Compound & Space group & Case & Functional & Remark & Result \\
\hline
copper silicide Cu$_{7}$Si & #225 & arsenic at the silicon position, 1 out of 4 & DFT-PBEsol & - & density of states within about 0.4 eV of the Fermi level 0.287 states/eV per atom \\
Cd2 Cu1 Ga1 S3 Te1 & #8 & - & HSE12s & doubtful: it includes the strain energy of another functional's geometry & energy of mixing from CuCd2GaTe4 and CuCd2GaS4 in the I-42m structure 30.03 meV/atom \\